DFT results

r2SCAN shifted to the HSE06 gap run on CdNa2S4Zr (P2/m, no. 10) finished: principal refractive index at 589 nm (axis nearly normal to the ab plane) = 2.49, refractive index along the b axis at 589 nm = 2.78, refractive index for 589 nm light polarised at an angle of 7° to the a-axis = 2.86
r2SCAN+rVV10 shifted to the HSE06 gap run on Cs4NdPm3Se8 (R-3m, no. 166) finished: RI at 589 nm (polarization ⊥ c) = 2.50, n (E ∥ c, λ = 589 nm) = 2.37
r2SCAN shifted to the HSE06 gap run on CsC2O2 (C2/m) finished: refractive index n for 589 nm light polarised at 43° to the c axis = 1.49, refractive index for 589 nm light polarised at an angle of 41° to the a-axis = 1.88, refractive index along the b axis at 589 nm = 1.88
r2SCAN shifted to the HSE06 gap run on DyO8PmV2 (I-4m2, no. 119) finished: RI at 589 nm (polarization ⊥ c) = 2.01, n (E ∥ c, λ = 589 nm) = 2.19
r2SCAN shifted to the HSE06 gap run on Cr2S3 (P21/m) finished: refractive index for 589 nm light polarised at an angle of 26° to the a-axis = 3.67, refractive index along the b axis at 589 nm = 3.86, refractive index n for 589 nm light polarised at 39° to the c axis = 4.12
r2SCAN+rVV10 shifted to the HSE06 gap run on C12H15ClN4O7 (P-1, no. 2) finished: refractive index n for 589 nm light polarised at 30° to the c axis = 1.62, index of refraction at 589 nm along a principal axis tilted 37° from b = 1.99, refractive index for 589 nm light polarised at an angle of 54° to the a-axis = 2.51
r2SCAN+U shifted to the HSE06 gap run on Sr2Mn(PO4)(P2O7) (P21/c) finished: refractive index for 589 nm light polarised at an angle of 3° to the a-axis = 1.68, refractive index along the b axis at 589 nm = 1.74, principal refractive index at 589 nm (axis nearly normal to the ab plane) = 1.79
r2SCAN+rVV10 shifted to the HSE06 gap run on C13H19N3S2 (P-1, no. 2) finished: index of refraction at 589 nm along a principal axis tilted 14° from b = 1.60, refractive index for 589 nm light polarised at an angle of 32° to the a-axis = 1.89, refractive index n for 589 nm light polarised at 30° to the c axis = 2.97
r2SCAN+rVV10 shifted to the HSE06 gap run on C2H12N2O7P2 (P-1, no. 2) finished: refractive index for 589 nm light polarised at an angle of 34° to the a-axis = 1.54, index of refraction at 589 nm along a principal axis tilted 31° from b = 1.54, refractive index n for 589 nm light polarised at 28° to the c axis = 1.57
r2SCAN shifted to the HSE06 gap + spin-orbit coupling run on Bi2SeCl2 (C2/m) finished: refractive index along the b axis at 589 nm = 2.78, refractive index for 589 nm light polarised at an angle of 21° to the a-axis = 3.14, refractive index n for 589 nm light polarised at 36° to the c axis = 3.34
r2SCAN+rVV10 shifted to the HSE06 gap run on BaCuLaTe3 (Cmcm, no. 63) finished: n (E ∥ a, λ = 589 nm) = 3.23, refractive index along the b axis at 589 nm = 3.10, n (E ∥ c, λ = 589 nm) = 3.27
r2SCAN+rVV10 shifted to the HSE06 gap run on C9H16B9NO (P-1, no. 2) finished: index of refraction at 589 nm along a principal axis tilted 51° from b = 1.72, refractive index n for 589 nm light polarised at 37° to the c axis = 1.90, refractive index for 589 nm light polarised at an angle of 43° to the a-axis = 2.01